First-principles data

r²SCAN gives neutral antisite tantalum on the tin sublattice (Ta$_\text{Sn}$) in Ta$_{2}$Fe$_{3}$Sn (space group P6$_{3}$/mmc, hexagonal) (supercell of 36 atoms) a mean outward NN displacement Δr around the defect of -0.030 Å and a largest host-atom relaxation distance of 0.043 Å. r²SCAN gives a neutral Te-on-Se antisite (site 3 of 3) in Mg2Cd3Se3Te2 (space group Cm) (30-atom cell) a mean outward NN displacement Δr around the defect of 0.140 Å and a largest host-atom relaxation distance of 0.163 Å. r2SCAN+D3(BJ) predicts that the neutral selenium vacancy (V$_\text{Se}$) in CaCu$_{2}$Bi$_{2}$O$_{4}$Se$_{2}$ (space group I4/mmm, tetragonal) (supercell of 33 atoms) has a mean outward NN displacement Δr around the defect of 0.261 Å and a largest host-atom relaxation distance of 0.263 Å. r²SCAN predicts that the neutral lead vacancy (V$_\text{Pb}$) in lead hafnate (PbHfO$_{3}$) (space group R3m, rhombohedral) (supercell of 35 atoms) has a mean outward NN displacement Δr around the defect of 0.259 Å and a largest host-atom relaxation distance of 0.347 Å.